Formula  Space group  System  Method  Remark  Result
the gas-phase ion-pair formation e⁻ + SOBr2 → SBr2⁺ + O⁻ + e⁻  -  -  B2GP-PLYP-D3(BJ)//ωB97X-D3(BJ)  not checked against measurements  thermodynamic energy threshold E_thr at 0 K 11.87 eV
monoclinic ZrO2  P21/c  Hg on Zr's site, net spin 0 μB at charge 0 and 1 μB at charge -1, in a metastable form at charge -1  DD-r2SCAN  one charge is never the lowest (negative U); one vibration describes it poorly; such barriers missed their lab check, and real ones can be far lower  activation barrier for capture of an electron at charge 0, Marcus model 0.00 eV
gas-phase ion-pair formation e⁻ + IrCp(CO)(N2) → IrCp(CO)⁻ + N2⁺ + e⁻  -  -  r2SCAN-D4//ωB97X-D3(BJ)  not checked against measurements  thermodynamic energy threshold E_thr at 0 K 15.47 eV
the gas-phase ion-pair formation e⁻ + NbO(OMe) → NbO⁺ + OCH3⁻ + e⁻  -  -  ωB97M-V//ωB97X-D3(BJ)  not checked against measurements  thermodynamic energy threshold E_thr at 0 K 9.68 eV